Formula & Symmetry & Case & Method & Remark & Result \\
\hline
neutral Sr atom interacting with a neutral Nb atom in vacuum & - & lowest-lying state found, classical elastic scattering, repulsive part of the interaction, Nb initially at rest, vs. Sr lab kinetic energy & scalar-relativistic r²SCAN & not checked against measurements & elastic stopping cross section at 194 eV 476 eV Å²; elastic stopping cross section at 583 eV 901 eV Å²; elastic stopping cross section at 1943 eV 1610 eV Å²; elastic stopping cross section at 5829 eV 2500 eV Å² \\
bare AlN(10$\bar{1}$0) surface & - & surface Al atom (bonded to 3 N, and to Cl of the adsorbate; 0.1 Å below the adsorbate-free surface's top heavy atom; one of 2 alike) beside intact adsorbed SiH2Cl2, surface coverage 1.08 nm⁻² & r²SCAN on r²SCAN+rVV10 geometries & at best metastable, as a reacted form is lower & ground-state q$_{Bader}$(Al) 2.37 e; Bader charge on Al in the core-hole state, including the charge of the hole 2.57 e \\
neutral H atom interacting with a neutral Pb atom in vacuum & - & lowest electronic state found, relative to the separated-atom limit & scalar-relativistic ωB97M-V & not checked against measurements; lacks spin-orbit coupling, which matters here & interaction energy at a separation of 0.45 Å 199.5 eV; interaction energy at a separation of 0.5 Å 147.0 eV; interaction energy at a separation of 0.6 Å 83.61 eV; interaction energy at a separation of 0.7 Å 49.92 eV; interaction energy at a separation of 0.8 Å 30.69 eV; interaction energy at a separation of 0.9 Å 18.71 eV \\
S substituting for Si at the Σ11 (113)[1-10] symmetric tilt grain boundary in fluorite CoSi2 & - & one solute atom per 0.94 nm² & RPBE & not checked against measurements; the fracture surfaces are metastable & Δ(2γ_int) per solute atom in the Rice-Wang model, solute in the as-cleaved position (negative = embrittling) -1.46 eV \\
amorphous InGaZnO4 & - & In atom (neighbours O at 2.08, 2.19, 2.21, 2.22 and 2.42 Å; nearest metal Zn at 2.95 Å; 2.14 Å from the defect) with the most spin in its sphere at an O vacancy (charge +1; the missing O was bonded to 1 In and 3 Zn; nearest metals Zn at 1.9 Å, Zn at 2.1 Å, In at 2.1 Å, Zn at 2.5 Å and Ga at 3.3 Å) & r²SCAN & not checked against measurements; a learned potential made the glass; it may ionize in a larger cell; this method's Ga and In couplings were 30 to 70% too small in two measured radicals; the isotropic part lacks core polarization; this form is never the stable one in HSE06 & isotropic part of the ¹¹⁵In hyperfine tensor 2268 MHz; ¹¹⁵In A-tensor principal value (smallest by absolute value) 2222 MHz; ¹¹⁵In hyperfine interaction along the principal axis of second-strongest coupling 2225 MHz; largest-magnitude principal value of the ¹¹⁵In hyperfine tensor 2356 MHz \\
N at the coincidence interface of Mo(110) with O-terminated α-quartz SiO2(0001) & - & one solute atom per 1.19 nm², matched at 17:6 surface cells, rotated by 4.7°, SiO2 strained by -0.9% and -4.3% & RPBE & the same calculation in r2SCAN missed its lab check; an idealized interface, with no sites tried inside the SiO2; the partner has distorted; the conductor would break within itself first; the fracture surfaces are metastable; the bare oxygen-rich face may have a lower form & Rice-Wang ΔW$_{sep}$ per solute, solute retained on the cleaved Mo surface (< 0 embrittling) -1.46 eV \\
Sb-doped polar orthorhombic ZrO$_{2}$ (Pca2₁) with Sb on 12.5% of cation sites and charge-compensating vacancies on 3.12% of O sites & - & cell and ions relaxed to zero stress, single Zr$_{28}$Sb$_{4}$O$_{62}$ SQS cell, single-domain state, 1 along the long axis, 3 along P measured from the fluorite phase & LDA & not checked against measurements & piezoelectric tensor component e$_{31}$ -1.24 C/m²; piezoelectric tensor component e$_{32}$ -1.60 C/m²; piezoelectric tensor component e$_{15}$ -0.35 C/m²; piezoelectric tensor component e$_{24}$ 0.81 C/m² \\
diamond cubic silicon & Fd$\bar{3}$m & selenium on a lattice site neighboring a hydrogen interstitial defect ($\mathrm{Se_{Si}}$–$\mathrm{H_{i}}$), charge 0, C3v symmetry, local vibrational mode: the highest of 2, mainly a stretch of Si-H & r²SCAN & a nearby empty level may soften the modes too much & harmonic vibrational frequency 1946 cm-1; harmonic frequency calculated in the 64-atom host supercell with one k-point 1938 cm-1; harmonic frequency with the defect's H replaced by D 1396 cm-1; harmonic frequency with one ²⁸Si atom 1.52 Å from the defect's H replaced by ³⁰Si 1944 cm-1 \\
a-SiO$_{2}$ with OH coverage of 4.1 nm⁻² & - & O atom (in C8H11O2Si; bonded to C and Si; accepting an H bond from O) of the adsorbed product of the step O-H* + SiPh(OMe)3 → O-SiPh(OMe)2* + MeOH, surface coverage 0.69 nm⁻² & PBEsol ΔSCF on r²SCAN+rVV10 geometries & its lab check passed, but had no case like this; one small patch, and a learned potential made the glass; the surface is metastable, as it has a lower form; the product may have lower forms & binding energy E$_{b}$ of the oxygen 1s level with respect to the vacuum level of the surface without adsorbates (calibrated to one measured line) 538.46 eV; O 1s binding energy shift relative to the substrate peak 0.30 eV \\
a free-standing (010) film of 6 cation layers cut from monoclinic (P21/c) HfO2 & - & with 2 H2O taken up on each face per 26 Å² cell & r²SCAN+rVV10 & not checked against measurements & mean bond length of surface oxygen with 3 cation neighbours 2.10 Å; mean Bader charge q$_{B}$ of μ_3-O at the surface -1.31 e; average bond length d$_{avg}$ between surface OH and its 1 coordinating cation 2.10 Å; average Bader charge of surface OH bonded to 1 cation -0.69 e; mean metal–ligand bond length of surface OH species attached to 2 metal centres 2.12 Å; Bader group charge averaged over surface OH species with 2-fold cation coordination -0.67 e \\
cyclo[C(CHCH)CCHCHCHCH](ads) + O(ads) → cyclo[C(CHCH)CCCHCHCH](ads) + OH(ads) on Mo(321) & - & - & harmonic transition-state theory on RPBE//rev-vdW-DF2 & - & base-10 logarithm of the per-site forward rate constant in s⁻¹ at 200 °C and unit coverages 2.8; base-10 logarithm of the per-site forward rate constant in s⁻¹ at 300 °C and unit coverages 4.6; base-10 logarithm of the per-site forward rate constant in s⁻¹ at 400 °C and unit coverages 5.9; log10 of the reverse rate coefficient in s⁻¹ per surface site at 300 °C, for unit coverages of the reacting species 1.0 \\
hexagonal boron nitride & - & hafnium dopant on a boron site ($\mathrm{Hf_{B}}$) & HSE06 & this method missed its lab check & q$_{max}$ (stable charge states) 1 e; lowest stable defect charge state -1 e \\